First-principles data

DFT-LDA predicts that La2TaN3O (Immm, #71) has a cell volume per atom of 14 Å^3/atom.